Calculated properties

We ran RPBE//r2SCAN+rVV10 on initially bare Ge(100), with buckled dimers (p(2×2)), after adsorbing 3.1 I per nm² (1.28 nm² cell) (remark: r2SCAN+rVV10 missed its lab check on level shifts) and found that its shift of the vacuum level from the unmodified surface (against the potential deep in the slab) is 0.56 eV. We ran r2SCAN+rVV10 on the (11-20) face of 4H-SiC, initially bare, after uptake of 29.8 H per square nanometre (surface area of 1.07 nm² per cell) (remark: a rebuilt layer, which a real surface needn't reach; this method missed its lab check on level shifts) and found that its shift of the vacuum level from the unmodified surface (against the potential deep in the slab) is -0.63 eV. When the originally adsorbate-free (111) facet of bixbyite Y<sub>2</sub>O<sub>3</sub> after an uptake of 1.5 HBr per nm² (surface area of 1.94 nm² per cell) is calculated with HSE06//r2SCAN+rVV10, the shift of the vacuum level from the unmodified surface (against the potential deep in the slab) is 0.34 eV. When initially clean MgO(100) with 8.5 nm⁻² O exchanged for S (surface area of 1.41 nm² per cell) is calculated with RPBE//r2SCAN+rVV10 (remark: a rebuilt layer, which a real surface needn't reach), the shift of the vacuum level from the unmodified surface (against the potential deep in the slab) is 1.45 eV. When β-Si3N4(0001) with 6.0 OH and 6.0 NH per nm², after adsorbing 1.3 HF per nm² (1.50 nm² cell) is calculated with RPBE//r2SCAN+rVV10 (remark: a rebuilt layer, which a real surface needn't reach; the starting surface has a lower form), the shift of the vacuum level from the unmodified surface (against the potential deep in the slab) is -1.07 eV. When the clean GaAs(110) surface after uptake of 26.6 O atoms/nm² (surface area of 1.35 nm² per cell) is calculated with rev-vdW-DF2//r2SCAN+rVV10 (remark: a rebuilt layer, which a real surface needn't reach; r2SCAN+rVV10 missed its lab check on level shifts), the shift of the vacuum level from the unmodified surface (against the potential deep in the slab) is -0.01 eV. When rearranged bare monoclinic ZrO<sub>2</sub>(001) after adsorption of 0.9 HBr/nm² (surface area of 1.07 nm² per cell) is calculated with HSE06//r2SCAN+rVV10, the shift of the vacuum level from the unmodified surface (against the potential deep in the slab) is -0.24 eV. When diamond(111), with one H on each top C atom, after replacing 9.1 H per nm² by F (0.88 nm² cell) is calculated with HSE06//r2SCAN+rVV10 (remark: r2SCAN+rVV10 missed its lab check on level shifts), the shift of the vacuum level from the unmodified surface (against the potential deep in the slab) is 2.76 eV. We ran RPBE//r2SCAN+rVV10 on a rearranged form of α-cristobalite SiO2(101) with NH2, after replacing 0.6 NH2 per nm² by F (1.63 nm² cell) (remark: the surface is metastable, as it has a lower form) and found that its shift of the vacuum level from the unmodified surface (against the potential deep in the slab) is 0.25 eV. When the clean GaN(10-10) surface after uptake of 6.1 F atoms/nm² (surface area of 0.99 nm² per cell) is calculated with r2SCAN+rVV10 (remark: a rebuilt layer, which a real surface needn't reach), the shift of the vacuum level from the unmodified surface (against the potential deep in the slab) is 1.25 eV. When Cl-substituted OH/Si(111) (one OH atop each outermost Si, 0.9 OH per nm² replaced) (surface area of 1.15 nm² per cell) is calculated with RPBE//r2SCAN+rVV10 (remark: r2SCAN+rVV10 missed its lab check on level shifts), the shift of the vacuum level from the unmodified surface (against the potential deep in the slab) is 0.23 eV. We ran HSE06//r2SCAN+rVV10 on a rearranged form of fluorinated α-Al2O3(1-102), with terminal F and bridging F, after adsorbing 6.6 HF per nm² (surface area of 1.22 nm² per cell) (remark: a rebuilt layer, which a real surface needn't reach) and found that its shift of the vacuum level from the unmodified surface (against the potential deep in the slab) is -0.48 eV. When TiO<sub>2</sub>-terminated tetragonal SrTiO<sub>3</sub> (001), bare before modification, with 5.0 O/nm² substituted by 2 Br each (surface area of 1.21 nm² per cell) is calculated with RPBE//r2SCAN+rVV10 (remark: a rebuilt layer, which a real surface needn't reach), the shift of the vacuum level from the unmodified surface (against the potential deep in the slab) is 1.06 eV. When initially bare InP(110), after adsorbing 5.4 I per nm² (1.47 nm² cell) is calculated with HSE06//r2SCAN+rVV10 (remark: a rebuilt layer, which a real surface needn't reach; r2SCAN+rVV10 missed its lab check on level shifts), the shift of the vacuum level from the unmodified surface (against the potential deep in the slab) is 1.11 eV. When initially bare monoclinic WO3(001), after replacing 0.9 O per nm² by 2 F each (1.08 nm² cell) is calculated with rev-vdW-DF2//r2SCAN+rVV10, the shift of the vacuum level from the unmodified surface (against the potential deep in the slab) is 0.25 eV.